Cu4Hg2Si2Te7S [P1] by HSE06 -> mean distance from Te to its 4 nearest neighbours 2.641 Å